We ran DFT (PBEsol) on Ba2O6PbZr in P4/mmm and found that its volume is 15.1 Å³ per atom.
We ran DD-r2SCANH on MgSiCl6 in R-3 and found that its computed band gap is 5.80 eV.
When MnSe3Ta in P2_1/m is calculated with hybrid DFT (HSE06), the magnetic moment is 0.00 μB per atom.
We ran HSE06+D3(BJ) on LiCdCl3 in Cmc21 and found that its computed smallest direct gap is 4.708 eV and its hole mass (harmonic mean over directions) is 1.201 m_e.